When a surface Co atom (bonded to 6 Si, and to Cl of the adsorbate; 0.6 Å below the adsorbate-free surface's top heavy atom) beside reacted PCl3 (split into P (on Co and Si), 2 × Cl (on Si) and Cl (on Co and Si)) on clean CoSi2(111) surface with Si–Co–Si trilayer termination (at a coverage of 0.91/nm²) is calculated with RPBE ΔSCF on r2SCAN+rVV10 geometries (remark: its lab check passed, but had no case like this; its calibration, in a metal, may not carry over; other products may be lower), the EB(Co 2p3/2) (EF = 0, calibrated to one experimental line) is 778.20 eV.
We ran PBEsol on HSE06 geometries on Mg on In's site next to Sn on In's site in bixbyite In2O3 [Ia-3] (charge +1, spin 1/2, on the In site with 6 O at a mean 2.18 Å and the In site with 6 O at a mean 2.19 Å, about C1 symmetry, nucleus: In with 5 O at 2.09 to 2.19 Å, 2.6 Å from the atom with the most spin) (remark: the isotropic part lacks core polarization) and found that its ¹¹⁵In isotropic hyperfine constant is -113 MHz and its ¹¹⁵In dipolar hyperfine coupling T (A∥ = A_iso + 2T) is 1.31 MHz.
We ran r2SCAN+rVV10//rev-vdW-DF2 on SiHCl3* dissociation into SiHCl2* and Cl* on Si-terminated NbSi2(10-12) with 6.5 preadsorbed Br atoms per nm² (slab area 1.53 × 10⁻¹⁴ cm² per cell) (remark: the same calculation in rev-vdW-DF2 missed its lab check on clean surfaces' barriers; the surface itself rearranges; the layer rearranges into a higher form than its reference, and a lower one may exist; the clean surface's value is doubtful; it binds differently on the clean surface) and found that its ΔEa,app (covered − clean), with gas-phase reference states is 3.01 eV.
When substitutional nitrogen at the O site in the 180° polarization domain wall lying on (010) in Pca2_1 HfO2 (with the tetragonal pattern reversed and the polar layers in register, which is locally Pbca, at -2% biaxial strain across the polar axis, charge -1, defect at (0.25, 0.75, 0.25) of the non-polar parent's cell, 3-fold O site, one defect per 52 Å² of wall, wall moving with oxygen crossing the cation plane) is calculated with r2SCAN on r2SCAN+rVV10 geometries (remark: not checked against measurements), the DW migration barrier, defect-free, same wall area is 0.758 eV.
We ran PBEsol on HSE06 geometries on Sb on the Sn site adjacent to Al on the Sn site in rutile SnO2 [P42/mnm, #136] (charge +1, spin 1/2, about C1 symmetry, nucleus: Al with 6 O at 1.85 to 2.12 Å, part of the defect, 2.12 Å from the atom with the most spin) and found that its ²⁷Al quadrupolar coupling constant is -3.00 MHz and its atomic spin population (Voronoi partitioning) is -0.006 electrons.
We ran HISS on Cu in an interstitial position adjacent to La on the Hf site in baddeleyite-type HfO2 (spin-polarized, total moment 0 μB at charge state +2 and 1 μB at charge state +1, not the lowest-energy structure but a metastable one at charge state +1) (remark: such values missed their lab check) and found that its free-to-bound emission linewidth at 0 K (electron capture in charge state +2) is 0.61 eV.
When N/Ni2Al3(10-11) adlayer system with atomic N on the Al termination (slab area 1.21 × 10⁻¹⁴ cm² per cell) is calculated with rev-vdW-DF2 (remark: not checked against measurements; the surface itself rearranges), the E_f per adsorbate at 10.8 nm⁻² (average, referenced to N2(g)) is -1.46 eV.
We ran rev-vdW-DF2 on one Ag_Si substitutional defect at 5.1 Å depth under the C49-TiSi2(021) surface with Si termination (lattice constants in the order a < c < b) (remark: this method missed its lab check on pure metals; the real surface would probably be partly covered by its own adatoms) and found that its reaction energy ΔE for host + Ag(s) → Ag-substituted host + Si(s) is 1.31 eV.
When O trapped at a vacancy of Nb in NbC [Fm-3m] (O next to 5 Nb, host C displaced off the lattice sites) is calculated with r2SCAN, the lowest of the three local vibrational mode energies of O (host atoms fixed) is 38 meV, the O LVM energy (middle of 3 modes, fixed host) is 38 meV and the highest vibrational mode energy ħω of O (host atoms fixed) is 49 meV.
We ran r2SCAN+rVV10 on the band of the rock of CH3 bonded to N (the highest in wavenumber of 3 such; 3 modes per cell) at the reacting site after the step O-H* + Mo(NMe2)4 → O-Mo(NMe2)3* + HNMe2 on Q³ α-cristobalite SiO2(101) surface (4.9 SiOH nm⁻²) (computational cell 1.6 nm² in area) (remark: such values missed their lab check in r2SCAN+rVV10; the product may have lower forms) and found that its lower end of the band's harmonic frequency range is 1249 cm-1 and its highest harmonic frequency in the band is 1262 cm-1.
When As-substituted β-Ga2O3 (C2/m, As on Ga sites, As/(As+Ga) = 4.17 at.%, 1.6×10²¹ cm⁻³) (ordered neutral dopants, site CN = 6 (O neighbors), undoped-host lattice (r2SCAN), site sym. m, w/o SOC) is calculated with HSE06 on r2SCAN geometries (remark: not checked against measurements; another form is close in energy, and other methods may prefer it), the theoretical mean energy of the in-gap impurity band above the valence band maximum is 2.02 eV, the theoretical lower edge of the impurity band (IB) in the bandgap relative to EV is 1.74 eV, the theoretical top of the impurity band in the band gap, measured from the valence band maximum is 2.07 eV, the occupancy of the in-gap impurity band is 100 %, the in-gap IB weight on As is 30 % and the combined contribution of the sites adjacent to the As dopant to the in-gap defect band is 57 %.
When a Cl atom (in Cl3Si; bonded to Si, and to Zn of the surface; Cl-Si 2.17 Å, Cl-surface Zn 2.42 Å) of the adsorbed product of the step Si2Cl6 → SiCl3* + SiCl3* (SiCl3 = trichlorosilyl) on bare wurtzite ZnO(10-10) (coverage 0.75 per nm²) is calculated with HSE06 ΔSCF on r2SCAN+rVV10 geometries (remark: not checked against measurements; the product may have lower forms), the Cl 2p3/2 BE shift (reference: Cl attached to Si in Si2Cl6 vapor) is -1.63 eV.